Within WC, orthorhombic ZnSb(010) surface (d_slab = 11.5 Å) is found to have an ionization energy of 4.4 eV.